Calculated properties

We ran LDA on SrPdBr6 (R-3) (+1% uniaxial strain along [1-100]) and found that its E_strain is 0.189 meV atom⁻¹ and its applied uniaxial stress (σ > 0 for tension) is 0.218 GPa.

We ran r2SCAN on KAuPSe3 (C2/m) (-1.2% uniaxial strain along [100]) and found that its E_strain is 0.311 meV atom⁻¹ and its applied uniaxial stress (σ > 0 for tension) is -0.270 GPa.

When VSnS₃Se (No. 46) (+1% biaxial strain in the (001) plane) is calculated with PET-OMat-S (machine-learned potential), the E_strain is 0.701 meV atom⁻¹ and the direction-averaged in-plane stress σ_ip (positive for tension) is 0.469 GPa.

When Cd₇HgS₇Se (No. 160) (+1% uniaxial strain along [0001]) is calculated with PET-OMAD-S (machine-learned potential), the E_strain is 0.509 meV atom⁻¹ and the applied uniaxial stress (σ > 0 for tension) is 0.652 GPa.

When rocksalt yttrium mononitride (+2% uniaxial strain along [001], other dimensions held) is calculated with PET-OMAD-S (machine-learned potential), the E_strain is 5.348 meV atom⁻¹ and the applied uniaxial stress (σ > 0 for tension) is 5.774 GPa.

We ran EAM (force field) on Ti₅Co₄Ag (No. 123) (+1% uniaxial strain along [110]) (remark: doubtful: it relaxed to a cell whose proportions differ from the given one's by over 8%) and found that its E_strain is 0.273 meV atom⁻¹ and its applied uniaxial stress (σ > 0 for tension) is 0.580 GPa.

We ran PBEsol on alpha-magnesium pyrovanadate (-3% uniaxial strain along [010]) and found that its E_strain is 4.486 meV atom⁻¹ and its applied uniaxial stress (σ > 0 for tension) is -4.027 GPa.

When CaSnCl₄ (No. 12) (+3.6% biaxial strain in the (100) plane, other dimensions held) is calculated with rev-vdW-DF2, the E_strain is 11.19 meV atom⁻¹ and the direction-averaged in-plane stress σ_ip (positive for tension) is 1.873 GPa.

When HfPt2S2Se4 (P3m1) (-0.8% biaxial strain in the (0001) plane) is calculated with rev-vdW-DF2, the E_strain is 1.363 meV atom⁻¹ and the direction-averaged in-plane stress σ_ip (positive for tension) is -1.274 GPa.

We ran r2SCAN on X2-yttrium monosilicate (No. 15) (+1% biaxial strain in the (001) plane) and found that its E_strain is 1.668 meV atom⁻¹ and its direction-averaged in-plane stress σ_ip (positive for tension) is 2.267 GPa.

We ran r2SCAN on K2NaLaF6 (I4/m) (+1.5% biaxial strain in the (001) plane) and found that its E_strain is 0.976 meV atom⁻¹ and its direction-averaged in-plane stress σ_ip (positive for tension) is 0.922 GPa.

When TiMnO₄ (No. 14) (+2% biaxial strain in the (001) plane, other dimensions held) is calculated with SevenNet-0 (machine-learned potential), the E_strain is 9.071 meV atom⁻¹ and the direction-averaged in-plane stress σ_ip (positive for tension) is 6.629 GPa.

We ran PET-OMAD-S (machine-learned potential) on zinc-blende CdSe (F-43m) (+1.5% uniaxial strain along [111]) and found that its E_strain is 1.138 meV atom⁻¹ and its applied uniaxial stress (σ > 0 for tension) is 0.872 GPa.

When lutetium trifluoride (No. 221) (+1.2% uniaxial strain along [001]) is calculated with WC, the E_strain is 1.809 meV atom⁻¹ and the applied uniaxial stress (σ > 0 for tension) is 2.418 GPa.

When In₃Ga₂P₂As₃ (No. 44) (-2.4% biaxial strain in the (010) plane) is calculated with r2SCAN, the E_strain is 12.96 meV atom⁻¹ and the direction-averaged in-plane stress σ_ip (positive for tension) is -3.460 GPa.

When hexagonal soda ash (-1.5% biaxial strain in the (0001) plane, other dimensions held) is calculated with PET-OMat-S (machine-learned potential), the E_strain is 2.726 meV atom⁻¹ and the direction-averaged in-plane stress σ_ip (positive for tension) is -2.375 GPa.

When Cu₂ZnGa₂S₅ (No. 8) (+2.4% biaxial strain in the (010) plane, other dimensions held) is calculated with SevenNet-l3i5 (machine-learned potential), the E_strain is 10.82 meV atom⁻¹ and the direction-averaged in-plane stress σ_ip (positive for tension) is 3.553 GPa.

When Mg₂ZnHgSe₄ (No. 8) (+2% uniaxial strain along [100]) is calculated with r2SCAN, the E_strain is 2.098 meV atom⁻¹ and the applied uniaxial stress (σ > 0 for tension) is 1.310 GPa.

We ran r2SCAN on barium sulphide (No. 194) (+2.25% shear strain between [0001] and [11-20]) and found that its E_strain is 1.250 meV atom⁻¹ and its shear stress is 0.547 GPa.

We ran PBEsol on HfSi₄C₄Sn (No. 8) (+1.5% biaxial strain in the (001) plane) and found that its E_strain is 4.998 meV atom⁻¹ and its direction-averaged in-plane stress σ_ip (positive for tension) is 3.746 GPa.

When Na2AuCoO4 (Pm) (-2% biaxial strain in the (100) plane) is calculated with CHGNet 0.3.0 (machine-learned potential), the E_strain is 2.407 meV atom⁻¹ and the direction-averaged in-plane stress σ_ip (positive for tension) is -1.327 GPa.

When Mn₃FeCo₂Ni₆ (No. 25) (-1% biaxial strain in the (001) plane) is calculated with MEAM (force field), the E_strain is 2.262 meV atom⁻¹ and the direction-averaged in-plane stress σ_ip (positive for tension) is -3.188 GPa.

When AgGaSe2O8 (C2/m) (+3.6% uniaxial strain along [001], other dimensions held) is calculated with r2SCAN, the E_strain is 2.725 meV atom⁻¹ and the applied uniaxial stress (σ > 0 for tension) is 2.199 GPa.

We ran PET-OMat-S (machine-learned potential) on CoFe3Ni4 (P4/mmm) (+3% shear strain between [100] and [001]) and found that its E_strain is 3.810 meV atom⁻¹ and its shear stress is 3.675 GPa.